Compound  System  Method  Remark  Shortest O–Hf bond length [angstrom]  Longest O–Hf bond [angstrom]  Distance from surface O to the bonded C atom of the adsorbate [angstrom]  d(H···A) of the H-bond accepted from O [angstrom]
amino-functionalized (001) facet of monoclinic-phase HfO2, carrying 3.8 NH2 bridges and 3.8 OH bridges per nm²  surface O atom (bonded to 2 Hf, and to C of the adsorbate; accepting an H bond from O; 0.3 Å below the adsorbate-free surface's top heavy atom) beside intact adsorbed CO2, coverage 0.95 per nm²  r²SCAN+rVV10  the surface is metastable, as it has a lower form; at best metastable, as a reacted form is lower  2.16  2.18  1.44  1.71